| Compound | Symmetry | System | Method | Remark | Base-10 logarithm of the oxygen ion conductivity (or its upper limit) at 1200 K with 2% vacancies on the oxygen sublattice from molecular dynamics using a universal machine-learning potential [S/cm] |
|---|---|---|---|---|---|
| SnO2 (tin oxide) | C2/m, No. 12 | element: O, temperature: 1200, vacancies: 2 | PET-MAD, by classical dynamics | an upper limit | -2.40 |